Computed values

Q: What does HSE06+D3 give for Ag2TeI6 (R-3)?
A: The mass per unit volume is 5.553 g/cm^3, the mean nearest-neighbor separation is 2.947 Å, the unit-cell parameter a is 7.445 Å, the c-axis lattice parameter is 20.65 Å and the average Ag-site bond length (6 nearest neighbors) is 3.071 Å.

Task: estimate the r²SCAN result for Hg2SeTe (Cm).
Answer: mass per unit volume 7.753 g/cm^3, mean nearest-neighbor separation 2.722 Å, unit-cell parameter a 7.807 Å, cell length b 4.512 Å, c-axis lattice parameter 7.391 Å and conventional-cell β 90.01 degrees

Task: estimate the r²SCAN result for Mg3CdGeO6 (R3m).
Answer: mass per unit volume 4.337 g/cm^3, mean nearest-neighbor separation 1.911 Å, unit-cell parameter a 3.341 Å, c-axis lattice parameter 42.05 Å and average Ge-site bond length (5 nearest neighbors) 1.907 Å

Q: What does HSE06 give for MgZnHg2SeTe3 (#6)?
A: The mass per unit volume is 6.287 g/cm^3 and the mean nearest-neighbor separation is 2.664 Å.

Q: What does r²SCAN give for CdHg2Te3 (#22)?
A: The mass per unit volume is 8.831 g/cm^3 and the mean nearest-neighbor separation is 2.987 Å.

Task: estimate the PBEsol result for Ag4Mg5Tl (#123).
Answer: mass per unit volume 6.661 g/cm^3, mean nearest-neighbor separation 2.876 Å, unit-cell parameter a 3.278 Å, c-axis lattice parameter 17.57 Å and average Tl-site bond length (14 nearest neighbors) 3.317 Å

Q: What does PBEsol give for NaLiSe (Cmme)?
A: The mass per unit volume is 2.351 g/cm^3, the mean nearest-neighbor separation is 2.565 Å, the unit-cell parameter a is 6.804 Å, the cell length b is 6.926 Å, the c-axis lattice parameter is 6.530 Å and the average Li-site bond length (2 nearest neighbors) is 2.402 Å.

Q: What does r²SCAN give for La3CdO (Pm-3m)?
A: The mass per unit volume is 6.902 g/cm^3, the mean nearest-neighbor separation is 2.751 Å, the unit-cell parameter a is 5.081 Å and the average Cd-site bond length (12 nearest neighbors) is 3.593 Å.

Q: What does r²SCAN give for InGa5AsSb5 (P3m1)?
A: The mass per unit volume is 5.510 g/cm^3, the mean nearest-neighbor separation is 2.621 Å, the unit-cell parameter a is 4.337 Å, the c-axis lattice parameter is 21.22 Å and the average Ga-site bond length (4 nearest neighbors) is 2.646 Å.

Q: What does r²SCAN give for AgBiS2 (#99)?
A: The mass per unit volume is 6.775 g/cm^3, the mean nearest-neighbor separation is 2.542 Å, the unit-cell parameter a is 3.965 Å, the c-axis lattice parameter is 5.938 Å and the first-shell ⟨d⟩ at the Bi site is 2.488 Å.
Experimentally, AgBiS2 (matildite, P-3m1) has a density of 6.9 g/cm³ (measured density).

Q: What does r²SCAN give for Ta2Cr3Cu (#166)?
A: The mass per unit volume is 11.93 g/cm^3, the mean nearest-neighbor separation is 2.527 Å, the unit-cell parameter a is 4.726 Å, the c-axis lattice parameter is 12.56 Å and the average Cu-site bond length (6 nearest neighbors) is 2.498 Å.

Q: What does PBEsol give for Co3RhAl4 (#229)?
A: The mass per unit volume is 6.822 g/cm^3, the mean nearest-neighbor separation is 2.484 Å, the unit-cell parameter a is 5.736 Å and the average Rh-site bond length (8 nearest neighbors) is 2.484 Å.

Q: What does r²SCAN give for Zn2Pd3Pt3 (#47)?
A: The mass per unit volume is 14.62 g/cm^3, the mean nearest-neighbor separation is 2.727 Å, the unit-cell parameter a is 3.912 Å, the cell length b is 3.927 Å, the c-axis lattice parameter is 7.653 Å and the average Zn-site bond length (12 nearest neighbors) is 2.750 Å.

Q: What does r2SCAN+D3(BJ) give for TaSn2S3Se3 (#156)?
A: The mass per unit volume is 5.961 g/cm^3, the mean nearest-neighbor separation is 2.584 Å, the unit-cell parameter a is 3.641 Å, the c-axis lattice parameter is 18.23 Å and the average Sn-site bond length (6 nearest neighbors) is 2.614 Å.

Q: What does PBEsol give for EuHg (#166)?
A: The mass per unit volume is 9.359 g/cm^3, the mean nearest-neighbor separation is 3.194 Å, the unit-cell parameter a is 4.109 Å, the c-axis lattice parameter is 12.83 Å and the d_min(Hg–any atom) is 3.194 Å.

Task: estimate the r²SCAN result for BaCaSn2O6 (#123).
Answer: mass per unit volume 6.251 g/cm^3, mean nearest-neighbor separation 2.194 Å, unit-cell parameter a 4.080 Å, c-axis lattice parameter 8.152 Å and average Ca-site bond length (12 nearest neighbors) 2.843 Å